V_Ta in a-Ta39Al14N47, avg. over sites by r2SCAN meta-GGA (remark: not checked against measurements; a learned potential made the glass; sites were chosen for an easy hop of the host's atom) => barrier for a neighbouring Ta atom to hop in 1.47 eV